Computed values

Task: estimate the PBE+D3(BJ) result for ordered AlP<sub>0.5</sub>As<sub>0.5</sub> [R3m].
Answer: m<sub>e</sub>* 0.32 m_0

Task: estimate the LDA result for ZrSn<sub>2</sub>S<sub>5</sub>Se [P3m1] (keeping the Sn<sub>2</sub>PtS<sub>5</sub>Se lattice).
Answer: m<sub>e</sub>* 0.59 m_0

Task: estimate the GGA-PBE result for Cd<sub>3</sub>SeTe<sub>2</sub> [Imm2] (biaxial ε<sub>∥</sub> = +0.75%, (001) plane).
Answer: m<sub>e</sub>* 0.04 m_0

Task: estimate the PBE+D3 result for InAlO3 [Cc] (+3% uniaxial strain along [010], other dimensions held).
Answer: m<sub>e</sub>* 0.37 m_0

Task: estimate the GGA-PBE result for Zr<sub>2</sub>N<sub>2</sub>O [P1] (uniaxially strained by -4.5% along [001], zero transverse strain) (remark: doubtful).
Answer: m<sub>e</sub>* 0.90 m_0

Task: estimate the GGA-PBEsol result for anti-CdCl2-type cesium monoxide (6 GPa).
Answer: m<sub>e</sub>* 0.50 m_0

Q: What does AM05 give for Ge<sub>3</sub>In<sub>2</sub>O<sub>6</sub> [I4/mmm]?
A: The m<sub>e</sub>* is 0.50 m_0.

Q: What does rev-vdW-DF2 give for Sc<sub>2</sub>Ge<sub>2</sub>Te<sub>5</sub> [P-3m1] (6 GPa) (remark: doubtful: the gap is so narrow that the bands may be inverted)?
A: The m<sub>e</sub>* is 0.43 m_0.

Q: What does GGA-PBEsol give for lead zirconium oxide [Amm2]?
A: The m<sub>e</sub>* is 0.34 m_0.

Q: What does GGA-PBEsol give for diopside (calcium magnesium disilicate) [C2/c] (biaxial ε<sub>∥</sub> = +1%, (001) plane)?
A: The m<sub>e</sub>* is 0.43 m_0.

Task: estimate the mBJ result for ZnCdMg<sub>2</sub>S<sub>4</sub> [I-42m].
Answer: m<sub>e</sub>* 0.30 m_0

Task: estimate the optB88-vdW result for SnGeSSe [Pmc2<sub>1</sub>] (biaxial ε<sub>∥</sub> = +1%, (001) plane).
Answer: m<sub>e</sub>* 0.30 m_0

Task: estimate the GGA-PBE result for gamma-Ge3N4 [Fd-3m] (at 6 GPa).
Answer: m<sub>e</sub>* 0.38 m_0

Q: What does vdW-DF-cx give for ZrWO5 [Pmn21] (+1.2% biaxial strain in the (010) plane)?
A: The m<sub>e</sub>* is 0.60 m_0.

Q: What does LDA give for MgNa<sub>2</sub>Se<sub>2</sub> [Ibam] (-2.4% [001] uniaxial strain)?
A: The m<sub>e</sub>* is 0.20 m_0.

Task: estimate the LDA result for TiSnPbSrO<sub>6</sub> [I-4] (biaxial ε<sub>∥</sub> = -0.75%, (100) plane) (remark: doubtful).
Answer: m<sub>e</sub>* 0.69 m_0

Task: estimate the GGA-PBE result for HfZnO<sub>3</sub> [R3c] (biaxial ε<sub>∥</sub> = +1%, (11-20) plane).
Answer: m<sub>e</sub>* 0.38 m_0

Q: What does GGA-PBE give for B<sub>4</sub>PN<sub>3</sub> [P-43m]?
A: The m<sub>e</sub>* is 0.36 m_0.

Q: What does r2SCAN+D3(BJ) give for Bi<sub>2</sub>Sb<sub>4</sub>SeTe<sub>8</sub> [Cm] (remark: doubtful)?
A: The m<sub>e</sub>* is 0.15 m_0.

Q: What does SCAN give for CsGeI<sub>2</sub>Br [P4/mmm]?
A: The m<sub>e</sub>* is 0.09 m_0.

Q: What does GGA-PBE give for Al3SbP2 [Cc] (remark: doubtful)?
A: The m<sub>e</sub>* is 0.33 m_0.

Q: What does GGA-PBEsol give for CrCuOS [Pm] (remark: doubtful)?
A: The m<sub>e</sub>* is 0.65 m_0.

Q: What does rev-vdW-DF2 give for WMo2S4Se2 [P3m1] (+0.75% uniaxial strain along [1-100])?
A: The m<sub>e</sub>* is 0.65 m_0.

Q: What does LDA give for Al<sub>6</sub>PAs<sub>5</sub> [Pm] (biaxial ε<sub>∥</sub> = -4.5%, (001) plane)?
A: The m<sub>e</sub>* is 0.30 m_0.

Task: estimate the GGA-PBEsol result for InAgRb<sub>2</sub>Cl<sub>6</sub> double perovskite [Fm-3m] ((001) plane strained biaxially by -1.5%, remaining dimensions unchanged).
Answer: m<sub>e</sub>* 0.26 m_0

Task: estimate the SCAN result for PbFCl [P63/mmc] (+1% uniaxial strain along [0001]) (remark: doubtful).
Answer: m<sub>e</sub>* 0.42 m_0

Task: estimate the GFN1-xTB (tight binding) result for ordered Ge<sub>0.5</sub>Si<sub>2.5</sub>N<sub>4</sub> [I-4] (biaxial ε<sub>∥</sub> = +1.6%, (001) plane).
Answer: m<sub>e</sub>* 0.94 m_0

Q: What does RPBE give for ordered CsCl<sub>0.75</sub>Br<sub>0.25</sub> [Pmmm]?
A: The m<sub>e</sub>* is 0.53 m_0.

Task: estimate the GGA-PBEsol result for ZnScInO<sub>4</sub> [R3m].
Answer: m<sub>e</sub>* 0.26 m_0

Q: What does GGA-PBEsol give for Rb<sub>2</sub>TeCl<sub>3</sub>Br<sub>3</sub> [R3m] (uniaxially strained by +4.5% along [11-20], zero transverse strain) (remark: doubtful)?
A: The m<sub>e</sub>* is 0.51 m_0.

Q: What does GGA-PBEsol give for monoclinic zirconium oxide [P2<sub>1</sub>/c] ((010) plane strained biaxially by +1.6%, remaining dimensions unchanged) (remark: doubtful)?
A: The m<sub>e</sub>* is 1.85 m_0.

Q: What does LDA give for Sr2SI2 [Ibam] (remark: doubtful: it relaxed to a cell whose proportions differ from the given one's by over 8%)?
A: The m<sub>e</sub>* is 0.52 m_0.